In4GaAs2Sb3 in #8; DFT-r2SCAN; lattice constant a: 7.686 Å; lattice constant b: 4.476 Å; lattice constant c: 18.39 Å; density: 5.533 g/cm³; mean distance to the nearest neighbour: 2.686 Å; mean distance from In to its 4 nearest neighbours: 2.741 Å